First-principles data

According to DFT (PBEsol), CrWB2 (I41md, No. 109) has a density of states within about 0.4 eV of the Fermi level of 0.538 states/eV per atom and an energy of mixing from CrB and WB in the I41/amd structure of 12.14 meV/atom.
At the DFT (r2SCAN) level, the neutral aluminum vacancy (V_Al) (next to 8 Al and 4 Cu) in CuAl7 (P1, No. 1) (calculated in a cell of 32 atoms) shows a density of states within about 0.4 eV of the Fermi level of 0.328 states/eV per atom.
At the DFT (r2SCAN) level, a rhodium dopant on a tin site (Rh_Sn) in CuAl2-type FeSn2 (substituted fraction x = 1/16) (remark: not the ground state) shows a density of states within about 0.4 eV of the Fermi level of 0.555 states/eV per atom, a spin polarisation near the Fermi level of -34.18 %, a net spin moment of the cell of 16.05 μB and a largest spin moment on one atom of 2.311 μB.
At the HSE12s level, neutral antisite titanium on the ruthenium sublattice (Ti_Ru) in Ti2RuPt5 (Pbam, No. 55) (calculated in a cell of 32 atoms) shows a density of states within about 0.4 eV of the Fermi level of 0.425 states/eV per atom.
According to DFT (r2SCAN), an iridium dopant on a platinum site (Ir_Pt) (site 1 of 2) in Co4Pt3Pd (P4/mmm, No. 123) (x_Ir = 8.33%) has a density of states within about 0.4 eV of the Fermi level of 0.878 states/eV per atom, a spin polarisation near the Fermi level of -63.78 %, a net spin moment of the cell of 38.81 μB and a largest spin moment on one atom of 2.117 μB.
According to r2SCAN+D3(BJ), Au14CuGe (Amm2) has a density of states within about 0.4 eV of the Fermi level of 0.304 states/eV per atom.
At the hybrid DFT (HSE06) level, the neutral manganese vacancy (V_Mn) in MnAu5Cu (P4/mmm, No. 123) (calculated in a cell of 28 atoms) shows a density of states within about 0.4 eV of the Fermi level of 0.194 states/eV per atom, a spin polarisation near the Fermi level of 10.34 %, a net spin moment of the cell of 14.72 μB and a largest spin moment on one atom of 4.593 μB.
At the BEEF-vdW level, a gold dopant on a ruthenium site (Au_Ru) in CsCl-type RuSi (substituted fraction x = 1/16) shows a density of states within about 0.4 eV of the Fermi level of 0.347 states/eV per atom.
According to r2SCAN+rVV10, Nb5Se2 (I4/mmm, No. 139) has a density of states within about 0.4 eV of the Fermi level of 0.662 states/eV per atom.
At the hybrid DFT (HSE06) level, CdAs4 (P21/c) shows a density of states within about 0.4 eV of the Fermi level of 0.029 states/eV per atom.
At the DFT (LDA) level, ZrPt2S2Se4 (P3m1, No. 156) shows a density of states within about 0.4 eV of the Fermi level of 0.180 states/eV per atom.
According to DFT (PBEsol), RuNi2Cu (Cm, No. 8) has a density of states within about 0.4 eV of the Fermi level of 1.364 states/eV per atom, a spin polarisation near the Fermi level of -14.09 % and a largest spin moment on one atom of 0.360 μB.
At the hybrid DFT (HSE06) level, Au substituting for Ag in Sc3AgIn2 (P-3m1) (1 in 6) shows a density of states within about 0.4 eV of the Fermi level of 0.507 states/eV per atom.
At the DFT (PBEsol) level, a neutral H interstitial in Y3Pt12Ga (P4/mmm) (32-atom cell) shows a density of states within about 0.4 eV of the Fermi level of 0.553 states/eV per atom.
At the DFT (LDA) level, a neutral Ti vacancy (site 2 of 2) in TiMoSiC3 (P3m1) (48-atom cell) shows a density of states within about 0.4 eV of the Fermi level of 0.252 states/eV per atom.
According to WC, a rhenium dopant on an yttrium site (Re_Y) in Y2BiO2 (I4/mmm, No. 139) (substituted fraction x = 1/10) has a density of states within about 0.4 eV of the Fermi level of 0.263 states/eV per atom, a spin polarisation near the Fermi level of -13.62 %, a net spin moment of the cell of 0.787 μB and a largest spin moment on one atom of 0.626 μB.
At the HISS level, neutral interstitial boron (B_i) in TaNbW4Mo2 (P-4m2, No. 115) (calculated in a cell of 32 atoms) shows a density of states within about 0.4 eV of the Fermi level of 0.331 states/eV per atom.
According to rev-vdW-DF2, Co2AgCu3 (P3m1, No. 156) has a density of states within about 0.4 eV of the Fermi level of 0.585 states/eV per atom, a spin polarisation near the Fermi level of -43.68 % and a largest spin moment on one atom of 1.636 μB.
According to HSE12s, Mg3Si2 (P4/mbm, No. 127) has a density of states within about 0.4 eV of the Fermi level of 0.250 states/eV per atom.
According to DFT (PBEsol), the neutral oxygen vacancy (V_O) (next to 1 Ta and 1 Ti) in K3TiTa2O9 (P-3m1, No. 164) (calculated in a cell of 30 atoms) has a density of states within about 0.4 eV of the Fermi level of 0.000 states/eV per atom.
According to DFT (PBEsol), the neutral palladium vacancy (V_Pd) (8-fold site) in Sc2ZrPd3 (P4/mmm, No. 123) (calculated in a cell of 24 atoms) has a density of states within about 0.4 eV of the Fermi level of 0.941 states/eV per atom.
According to v2-sregTM, the neutral germanium vacancy (V_Ge) in SrRuGe3 (P63/mmc, No. 194) (calculated in a cell of 30 atoms) (remark: doubtful: the average over energy may be far from the value at the Fermi level itself, and can even change the other way) has a density of states within about 0.4 eV of the Fermi level of 0.382 states/eV per atom.
According to hybrid DFT (HSE06), a bromine dopant on an oxygen site (Br_O) in CuO (P42/mmc, No. 131) (substituted fraction x = 1/16) has a density of states within about 0.4 eV of the Fermi level of 0.309 states/eV per atom.
According to WC, Ta2W3Si10 (C2/m) has a density of states within about 0.4 eV of the Fermi level of 0.234 states/eV per atom.
At the DFT (r2SCAN) level, a selenium dopant on a bismuth site (Se_Bi) in Sr2Ti2Bi2OF2 (Fmmm, No. 69) (substituted fraction x = 1/8) (remark: doubtful: the cell's symmetry or starting geometry may have kept it from a lower structure) shows a density of states within about 0.4 eV of the Fermi level of 0.328 states/eV per atom.
At the hybrid DFT (HSE06) level, neutral antisite palladium on the platinum sublattice (Pd_Pt) in TaRuPtPd (Pmmm, No. 47) (calculated in a cell of 32 atoms) shows a density of states within about 0.4 eV of the Fermi level of 0.445 states/eV per atom.
At the rev-vdW-DF2 level, the neutral palladium vacancy (V_Pd) (site 3 of 4) in Nb2PtPd9 (P4/mmm, No. 123) (calculated in a cell of 24 atoms) shows a density of states within about 0.4 eV of the Fermi level of 0.557 states/eV per atom.
At the HISS level, a neutral S vacancy in Y8GeSe3S3 (R-3m) (30-atom cell) shows a density of states within about 0.4 eV of the Fermi level of 0.392 states/eV per atom.
According to rev-vdW-DF2, Mg2Sc2Au2AgZn (P-4m2, No. 115) has a density of states within about 0.4 eV of the Fermi level of 0.527 states/eV per atom.
According to hybrid DFT (HSE06), ordered Ba0.25Ca0.75Pd2 (P3m1, No. 156) has a density of states within about 0.4 eV of the Fermi level of 0.229 states/eV per atom.
According to DFT (PBEsol), a lead dopant on an aluminum site (Pb_Al) (site 2 of 3) in In3Al3P5Sb (P3m1, No. 156) (substituted fraction x = 1/12) has a density of states within about 0.4 eV of the Fermi level of 0.102 states/eV per atom.
At the BEEF-vdW level, PtCu3 (Pm-3m) shows a density of states within about 0.4 eV of the Fermi level of 0.472 states/eV per atom.